Calculated properties

r2SCAN meta-GGA predicts that rhombohedral LiCa$_{3}$CoO$_{6}$ (No. 167) has an E$_{form}$ of -2.40 eV atom⁻¹.